Computed values

When TiSeS (Pnma) is calculated with GGA-PBEsol, the volume is 20.5 Å³ per atom.